First-principles data

Q: What does PBEsol+SOC give for Ni1 O6 Sc1 Si1 Y1 (space group R3, #146) (remark: doubtful: it includes the strain energy of another functional's geometry)?
A: The E$_{mix}$ (ref. NiY$_{2}$SiO$_{6}$ and NiSc$_{2}$SiO$_{6}$, both R-3) is 6.539 meV atom⁻¹.